DFT results

We ran HSE06 on the (100) surface of SrAuP in I-4m2 (8.6 Å film) and found that its calculated band gap is 0.00 eV.